reactant complex of the gas-phase ligand exchange Cu(hfac)(cod) + AlH3 → CuH(cod) + AlH2(hfac), singlet; cod: 1,5-cyclooctadiene, hfac: hexafluoroacetylacetonate | PBE0-D3(BJ)//ωB97X-D3(BJ) (remark: not checked against measurements) | enthalpy minus the summed enthalpies of the isolated reactants, all at 298 K: -67.8 kJ mol⁻¹
a-InGaO (In:Ga = 1:5), O atom (bonded to 3 Ga; 2.81 Å from the defect) at an O vacancy (charge 0; the missing O was bonded to 2 In and 2 Ga; nearest metals Ga at 1.0 Å, Ga at 2.2 Å, In at 2.2 Å, In at 2.8 Å and Ga at 3.2 Å) | DFT-r2SCAN (remark: such values missed their lab check; a learned potential made the glass) | ¹⁷O QCC (C_Q): 6.69 MHz | electric field gradient asymmetry parameter: 0.20
Nb(110) at a terrace loading of 3.3 F/nm², etch step *NbF + *F → NbF2(g) (the Nb is an adatom, and takes F from the terrace), 1.23 nm² supercell | r2SCAN+rVV10 | Bader charge on the reacting Nb atom in the transition state: 0.53 e | Bader charge on the reacting F atom in the transition state: -0.81 e
anatase cell of 8 TiO2 units with 4 of its titanium atoms replaced by cerium, one quasirandom arrangement, vanishing stress tensor, sp. gr. P21, ideal anatase crystal axes labeled so that a ≤ b | DFT (LDA) (remark: the same calculation in r2SCAN+rVV10 missed its lab check; the anatase cell is probably only metastable; the anatase cell is partly reconstructed; functionals disagree on how polar it is; one mode may be slightly unstable) | frequency of the soft mode polarized along a: 228 cm⁻¹ | soft-mode wavenumber along b: 228 cm⁻¹ | relative weight of the soft mode in the phonon part of the permittivity (E ∥ a): 0.11 | relative weight of the soft mode in the phonon part of the permittivity (E ∥ b): 0.11 | relative weight of the soft mode in the phonon part of the permittivity (E ∥ c): 0.15